First-principles data

crystal  space group  case  measured  functional  calculated bandgap [eV]
AlBaGeH  P3m1  -  -  HSE06@PBE  1.15
GaIn3N4  P-43m  -  -  hybrid DFT (HSE06)  1.00
Ga3N2As  P3m1  on the lattice of Ga3N2P  -  TPSS  0.00
Pb3HfTi2O9  P4/mmm  -  -  DFT-PBE  1.67
Ca3SeSi  Imma  -3% (001) biaxial strain  -  GLLB-SC  1.20
C4Ta3Ti  Pmmm  under uniaxial strain of +1.5% in the [010] direction  -  PW91  0.00
GaLaO6Sc2  R3  -  -  optB86b-vdW  4.27
CdO3V  Cmcm  -  -  PBE0  3.82
CdS  F-43m  in the CdSe lattice  unstrained CdS (sphalerite, F-43m): band gap 2.4 eV  GW (G0W0 from PBE)  1.54
O6SnSrZr2  Pmm2  -  -  mBJ  3.51
HgCdSTe  R3m  at 1 GPa  -  DFT-PBEsol  0.00
MoO12W3  P4  -1.5% (001) biaxial strain  -  HSE06@PBE  2.50